GGA-PBEsol predicts that the SnS-type GeS monolayer (biaxial strain ε = +2%, zero polar displacement, lattice fixed to that of the polar phase) (remark: not checked against measurements) has a total energy with respect to the polar structure of 147.39 meV per 4-atom cell.